crystal  space group  method  theoretical bandgap [eV]
AcNp2O8  C2/m  HSE06  0.36